PET-OMat-S (machine-learned potential) predicts that Ge2BiSbTe5 (space group Cm) (remark: without LO-TO splitting) has a top zone-centre optical mode of 168 cm^-1.

MACE-MPA-0 (machine-learned potential) gives calcium zirconium oxide (space group P3m1) (remark: without LO-TO splitting) a top zone-centre optical mode of 590 cm^-1.

DFT (PBE) predicts that In5As2Sb3 (space group I-4m2) (remark: without LO-TO splitting) has a top zone-centre optical mode of 195 cm^-1.

PET-OMAD-S (machine-learned potential) predicts that YScInN3 (space group Imm2) (remark: without LO-TO splitting) has a top zone-centre optical mode of 534 cm^-1.

SevenNet-0 (machine-learned potential) gives Pt3NiS4 (space group Pmmm) (remark: without LO-TO splitting) a top zone-centre optical mode of 412 cm^-1.

MACE-MPA-0 (machine-learned potential) gives HfTiSe4 (space group Pc) (remark: without LO-TO splitting) a top zone-centre optical mode of 193 cm^-1.

MACE-MPA-0+D3(BJ) (machine-learned potential) gives HfPtSSe3 (space group Pm) (remark: without LO-TO splitting) a top zone-centre optical mode of 338 cm^-1.

MACE-MPA-0 (machine-learned potential) predicts that BaAg2Ga (space group R-3m) (remark: without LO-TO splitting) has a top zone-centre optical mode of 137 cm^-1.

PET-OMat-S (machine-learned potential) predicts that Ni2PAs (space group P-6m2) (remark: without LO-TO splitting) has a top zone-centre optical mode of 301 cm^-1.

MACE-MPA-0 (machine-learned potential) gives KCuMnS2 (space group I-4m2) (remark: without LO-TO splitting) a top zone-centre optical mode of 253 cm^-1.

MACE-MPA-0+D3(BJ) (machine-learned potential) predicts that ZrSnS4 (space group P2/m) (remark: without LO-TO splitting) has a top zone-centre optical mode of 323 cm^-1.

SevenNet-0+D3(BJ) (machine-learned potential) gives InGa2Al2P5 (space group Imm2) (remark: without LO-TO splitting) a top zone-centre optical mode of 412 cm^-1.

PET-OMAD-S (machine-learned potential) gives Al2AsSb (space group P3m1) (remark: without LO-TO splitting) a top zone-centre optical mode of 344 cm^-1.

MACE-MPA-0 (machine-learned potential) predicts that InCu3O2 (space group R-3m) (remark: without LO-TO splitting) has a top zone-centre optical mode of 610 cm^-1.

PET-OMAD-S (machine-learned potential) predicts that NbV2Si6 (space group C222) (remark: without LO-TO splitting) has a top zone-centre optical mode of 424 cm^-1.

DFT (PBE) gives Al5PAs4 (space group R3m) (remark: without LO-TO splitting) a top zone-centre optical mode of 427 cm^-1.

PET-OMAD-S (machine-learned potential) predicts that Ti2GaAs3 (space group P-6m2) (remark: without LO-TO splitting) has a top zone-centre optical mode of 274 cm^-1.

DFT (PBE) gives Cu3BrI2 (space group Imm2) (remark: without LO-TO splitting) a top zone-centre optical mode of 147 cm^-1.

MACE-MPA-0 (machine-learned potential) gives Zn2SeTe (space group Pmn21) (remark: without LO-TO splitting) a top zone-centre optical mode of 192 cm^-1.

MACE-MPA-0 (machine-learned potential) gives HfZr2N3 (space group I4/mmm) (remark: without LO-TO splitting) a top zone-centre optical mode of 453 cm^-1.

PET-MAD-S 1.6 (machine-learned potential) predicts that HfZrCu (space group I4mm) (remark: without LO-TO splitting) has a top zone-centre optical mode of 186 cm^-1.

PET-OMat-S (machine-learned potential) gives Pd5Cu2 (space group C2/m) (remark: without LO-TO splitting) a top zone-centre optical mode of 209 cm^-1.

SevenNet-0 (machine-learned potential) predicts that V2SeS (space group Pmmn) (remark: without LO-TO splitting) has a top zone-centre optical mode of 355 cm^-1.

rVV10 gives MgSn5O6 (space group Pmm2) (remark: without LO-TO splitting) a top zone-centre optical mode of 578 cm^-1.

SevenNet-l3i5 (machine-learned potential) gives TaSiC2 (space group P63mc) (remark: without LO-TO splitting) a top zone-centre optical mode of 752 cm^-1.

PET-MAD-S 1.6 (machine-learned potential) gives InBP2 (space group R3m) (remark: without LO-TO splitting) a top zone-centre optical mode of 718 cm^-1.

MACE-MPA-0 (machine-learned potential) gives Ti3NbN4 (space group P4/mmm) (remark: without LO-TO splitting) a top zone-centre optical mode of 522 cm^-1.

PBE+D3(BJ) predicts that Sn2GeSe6 (space group P-31m) (remark: without LO-TO splitting) has a top zone-centre optical mode of 256 cm^-1.

DFT (PBEsol) predicts that Ni2GeSi (space group Pmc21) (remark: without LO-TO splitting) has a top zone-centre optical mode of 384 cm^-1.

PET-OMAD-S (machine-learned potential) gives Cu2AlN2I (space group I-4m2) (remark: without LO-TO splitting) a top zone-centre optical mode of 543 cm^-1.

PET-OMat-S (machine-learned potential) gives Ta2AsP (space group Imm2) (remark: without LO-TO splitting) a top zone-centre optical mode of 377 cm^-1.

DFT (PBE) predicts that Zr2PtNiSn2 (space group R3m) (remark: without LO-TO splitting) has a top zone-centre optical mode of 219 cm^-1.